Task: estimate the RPBE//r²SCAN+rVV10 result for the reaction Br* + H* → HBr(g) (recombinative desorption) at facing atoms of two dimer rows (Ge-Br and Ge-H) on otherwise H-covered Ge(001)-2×1 (2.56 nm² cell) (remark: r2SCAN+rVV10 missed its lab check on barriers; a spin crossing wasn't calculated; its electronic state is in doubt).
Answer: ΔE‡_rev (adsorbed products) 0.02 eV and energetic span of the reaction path, desorption included (largest rise from any state to a later one) 2.11 eV